Simulation summary

Crystal & Symmetry & Case & Method & Remark & Result \\
\hline
NiCoSi₂ & No. 26 & under biaxial strain of +0.5% in the (001) plane & PET-OMat-S (machine-learned potential) & - & average volume per atom 12.0 Å3/atom \\
Sn₂PtNiSr & No. 129 & - & OFR2 & doubtful: it includes the strain energy of another functional's geometry & E_form -0.63 eV/atom \\
Nb2CoAl4 & Cm & spins alternating (010) planes & DFT (r2SCAN) & - & magnetic moment 0.00 μB per atom \\
AsOF & Cc & +1% biaxial strain in the (100) plane & HSE06+D3 & - & distance from F to its farthest first-shell neighbor 1.779 Å \\
PbLiRbF₆ & No. 149 & - & PET-MAD-S 1.6 (machine-learned potential) & - & E_form -2.64 eV/atom \\
WHfO₅ & No. 6 & - & DFT (PBEsol) & doubtful & CBM effective mass 0.93 m_0 \\
Nb3Ru & Pm-3n & +1% uniaxial strain along [111], other dimensions held & DFT (PBEsol) & - & electronic density of states near the Fermi level (within about 0.2 eV) 0.728 states/eV per atom; total energy per atom referenced to zero strain 1.557 meV per atom; axial stress under uniaxial loading (tensile positive) 2.943 GPa \\
Cu₄PdSr & No. 187 & under biaxial strain of -0.75% in the (0001) plane & N12 & doubtful: the k-mesh, or the interpolation on it, may be too coarse & electronic density of states near the Fermi level (within about 0.2 eV) 0.287 states/eV per atom \\
InCuCoSb & No. 10 & +0.8% axial strain in the [010] direction & DFT (PBEsol) & - & electronic density of states near the Fermi level (within about 0.2 eV) 0.512 states/eV per atom; total energy per atom referenced to zero strain 0.367 meV per atom; axial stress under uniaxial loading (tensile positive) 0.931 GPa \\
vanadium digermanide (VGe₂) & No. 139 & - & MS-PBEl & - & average volume per atom 14.4 Å3/atom \\
Bi₂InCu₂ & No. 11 & - & PET-OMat-S (machine-learned potential) & without LO-TO splitting & highest phonon wavenumber at q = 0 (without LO–TO splitting) 164 cm-1 \\
USb & Pm-3m & - & HSE03 & - & magnetic moment 1.52 μB per atom \\
Hf3Ta4TiSi4 & Amm2 & -2% biaxial strain in the (001) plane & DFT (r2SCAN) & - & distance from Ta to its farthest first-shell neighbor 3.373 Å; strain perpendicular to the (001) plane 1.175 % \\
CsBrF₂ & No. 166 & fixed CsClF₂ cell & DFT (r2SCAN) & doubtful & reciprocal of the direction-averaged inverse hole effective mass 3.476 m_0 \\
Cu₃Ni₂Ru & No. 6 & - & hybrid DFT (HSE06) & - & electronic density of states near the Fermi level (within about 0.2 eV) 0.478 states/eV per atom \\
Y₄PSe₂S & No. 10 & - & mBEEF & - & electronic density of states near the Fermi level (within about 0.2 eV) 0.355 states/eV per atom \\